formula & symmetry & theory & theoretical energy gap [eV] \\
\hline
H$_{3}$ISi & Cmc2$_{1}$ & hybrid DFT (HSE06) & 5.0 \\
TlZr$_2$N MAX phase & - & r²SCAN+rVV10 & 0.0 \\